compound  system  method  remark  energy required to fully detach neutral F without re-optimisation of any atomic positions [eV]
(100) face of silicon, 2×1 reconstructed and covered with one chlorine per dimer atom, after 1.7 chlorine atoms per square nanometer are swapped for fluorine  recoil ejection of F from the surface, F bonded to 1 surface Si atom and 0.44 Å lower than the highest atom, initial velocity along the outward normal, 1.18 nm² supercell, T = 0 K  HSE06 on r²SCAN geometries  the same calculation in r2SCAN missed its lab check on differences between elements' cohesive energies  5.64